hydroxylated m-HfO$_{2}$($\bar{1}$11) with terminal and bridging OH coverages of 2.3 and 2.3 nm⁻², surface Hf atom (bonded to 6 O, and to Cl of the adsorbate; 1.9 Å below the adsorbate-free surface's top heavy atom; one of 2 alike) beside intact adsorbed BCl3, surface coverage 0.76 nm⁻² / r2SCAN ΔSCF on r2SCAN+rVV10 geometries (remark: its lab check passed, but had no case like this; its calibration, in a metal, may not carry over; a bond of the surface opens; less sure for a transition metal in a compound) / Hf 4f7/2 BE (vs. E$_{vac}$ of the adsorbate-free surface, one-point calibration to experiment) 21.40 eV
the reaction HCN* → CH* + N* on Al-terminated γ-TiAl(110) / harmonic transition-state theory on r2SCAN+rVV10//rev-vdW-DF2 (remark: the same calculation in rev-vdW-DF2 missed its lab check on barriers; the slab's lower magnetic state isn't used) / log10 k$_{f}$(200 °C) in s⁻¹ 7.1 / log10 k$_{f}$(300 °C) in s⁻¹ 8.2 / log10 k$_{f}$(400 °C) in s⁻¹ 9.0 / log10 of the reverse reaction rate per site in s⁻¹ at unit coverages and 300 °C -5.2 / log10 of the reactive sticking coefficient at 300 °C 0.0
amorphous indium gallium zinc oxide with an atomic ratio of In:Ga:Zn = 4:1:1, In atom (bonded to 6 O; 2.72 Å from the defect) at interstitial H (charge +1; as a hydroxyl; nearest metals In at 2.7 Å, Ga at 2.7 Å, In at 2.7 Å, In at 2.8 Å and In at 2.9 Å) / HSE06 on r2SCAN geometries (remark: such values missed their lab check, which had only other elements; a learned potential made the glass) / indium-115 quadrupolar coupling C_Q 227 MHz
Al(C$_{2}$H$_{5}$)$_{2}$I* → Al(C$_{2}$H$_{5}$)$_{2}$* + I* on Al/Sc-terminated Al$_{3}$Sc(111) / RPBE//rev-vdW-DF2 (remark: this method puts whole depositions too far uphill; an adsorbate has partly split) / energy of reaction with all species adsorbed separately -0.17 eV
amorphous ternary oxide containing gallium and zinc in a mole ratio of 1 to 5, Zn atom (neighbours O at 1.90, 1.94, 2.04 and 2.16 Å; nearest metal Zn at 3.15 Å; 5.84 Å from the defect) at an O vacancy holding one H (charge 0; as H on metal; the missing O was bonded to 5 Zn; nearest metals Zn at 2.0 Å, Zn at 2.2 Å, Zn at 2.2 Å, Zn at 2.4 Å and Zn at 2.4 Å) / HSE06 on r2SCAN geometries (remark: not checked against measurements; a learned potential made the glass; it may ionize in a larger cell; the isotropic part lacks core polarization; this form is never the stable one in HSE06) / A$_{iso}$(⁶⁷Zn) 19.9 MHz / zinc-67 principal hyperfine parameter A of smallest magnitude 19.3 MHz / intermediate-magnitude principal value of the ⁶⁷Zn hyperfine tensor 19.5 MHz / ⁶⁷Zn hyperfine principal value (largest in magnitude) 20.9 MHz
an isolated pair of neutral P and Tl atoms, lowest electronic state found, classical scattering by the repulsive part of the potential, Tl striking P at rest, by laboratory energy / scalar-relativistic r2SCAN (remark: not checked against measurements) / nuclear stopping cross-section S$_{n}$(E) at E = 760 eV 732 eV Å² / nuclear stopping cross-section S$_{n}$(E) at E = 2280 eV 1370 eV Å² / nuclear stopping cross-section S$_{n}$(E) at E = 7598 eV 2470 eV Å² / nuclear stopping cross-section S$_{n}$(E) at E = 22795 eV 3730 eV Å²
SiF$_{4}$ adsorbed on bare rutile-phase SnO$_{2}$(110), coverage 0.78 per nm², reacted: split into SiF3 (on O and Sn) and F (on Sn), 1 Si-F bond opened / rev-vdW-DF2//r2SCAN+rVV10 (remark: not checked against measurements; depends on the slab's thickness; other products may be lower) / E$_{ads}$ for reactive adsorption from the gas phase (negative if exothermic) -1.72 eV
V_O in amorphous In-Zn-O (In:Zn = 2:1 at. ratio), N = 168 atoms, sample 5, E$_{F}$ − E$_{CBM}$ = 0, with respect to ½O$_{2}$ / HSE06 (remark: a learned potential made the glass; not checked against measurements; corrected for the glass's own relaxation) / E$_{form}$ (q = +2, most stable site) 1.27 eV
S on Ge's site in free-standing monolayer GeS (puckered) / r2SCAN+rVV10 (remark: one charge is never the lowest in HSE06 (negative U); an unsure charge correction; such values missed their lab check) / (1-/2-) CTL above the VBM 1.44 eV / (1-/2-) CTL below the CBM 0.54 eV / absolute (-1/-2) transition level (vacuum level = 0) -3.90 eV
wurtzite GaN co-doped with Li (2.08% of cation sites) and Ti (4.17% of cation sites), zero stress, one Ga$_{45}$Ti$_{2}$LiN$_{48}$ special quasirandom structure (SQS) / r2SCAN+rVV10 / average Born dynamical charge of Ga transverse to the c axis 2.66 e / mean transverse (Born) effective charge Z*$_{T}$ of Ga for displacement and polarization along c 2.79 e / average Born dynamical charge of Ti transverse to the c axis 3.35 e / mean transverse (Born) effective charge Z*$_{T}$ of Ti for displacement and polarization along c 3.77 e / average Born dynamical charge of Li transverse to the c axis 0.94 e / mean transverse (Born) effective charge Z*$_{T}$ of Li for displacement and polarization along c 1.03 e
corundum (alumina), H interstitial (H$_{\mathrm{i}}$), charge state -1, S$_{6}$ symmetry / HSE06 at r2SCAN's lattice / average distance between the defect H atom and 2 neighboring Al atoms 1.653 Å
the reaction HCl* → Cl* + H* on Al-terminated θ-CuAl2(001) precovered with 9.6 Cl per nm², 1.46 nm² cell / r2SCAN+rVV10//rev-vdW-DF2 (remark: the same calculation in rev-vdW-DF2 missed its lab check on clean surfaces' barriers; the layer has a lower arrangement that the search missed; the surface itself rearranges; may include a further rebuilding of the surface; the clean surface's value is doubtful) / ΔE$_{a}$,app (covered − clean), with gas-phase reference states 0.33 eV
O vacancy with added 2 H near the interface of amorphous HfO2 on monolayer WSe2, at a depth of 2.0 Å in amorphous HfO$_{2}$ from interface 1 / HSE06+D3(BJ) (remark: one site in one model; the passivant doesn't stay bonded at the defect; a nearby site is lower; a lower state of another sort isn't counted; an unsure charge correction; this method missed its lab check) / trap level E$_{t}$(+4/+2) measured from E$_{V}$ of the WSe$_{2}$ monolayer 0.69 eV
wurtzite zinc oxide, B at the O position (BO) / r2SCAN / d$_{min}$(B–O), q = +3 1.39 Å / boron displacement from the lattice site in the +3 charge state 2.60 Å
monoclinic ZrO$_{2}$, space group P21/c, doped with aluminum (6.25% of cation sites) and containing 1.56% compensating oxygen vacancies, coherent with the (111) plane of the polar phase at +2% biaxial strain, in its own most stable orientation, one SQS supercell (Zr$_{30}$Al$_{2}$O$_{63}$) / r2SCAN+rVV10 (remark: not checked against measurements) / ε$_{r}$^S (static, mean) 22.7 / ε$_{⊥}$ at constant strain (long axis ≈55°, twofold axis ≈55° to the film normal, normal within the obtuse monoclinic angle) 21.0 / tr(ε$_{∞}$)/3 4.92 / smallest eigenvalue of the static ε$_{r}$ tensor at zero strain change 18.5 / median principal value of the static relative permittivity tensor, constant strain 22.1 / highest principal component of the static clamped-strain permittivity 27.5
Y–Ir pair (neutral atoms, isolated), lowest-energy state found, with respect to the isolated atoms / scalar-relativistic CCSD(T) (remark: not checked against measurements) / E$_{int}$ at R = 0.35 Å 10145.0 eV / E$_{int}$ at R = 0.4 Å 6979.8 eV / E$_{int}$ at R = 0.7 Å 1063.3 eV / E$_{int}$ at R = 0.9 Å 380.8 eV / E$_{int}$ at R = 1 Å 229.7 eV